DFT results

ωB97M-V/SMD//B3LYP-D4 gives the second transition state in the aqueous cleavage of the Zr-O bond of Zr(OH)3-OZr(OH)3 (a cluster model of ZrO2) by F⁻ (2 further explicit waters, etchant at 1 mol/L, a path on which the metal first binds the new group; at this point: H transfer) a Zr-O Wiberg bond order (bond to the leaving group) of 0.74, an intrinsic atomic orbital charge on the central Zr of 1.80 e and an intrinsic atomic orbital charge on the leaving O of -0.89 e.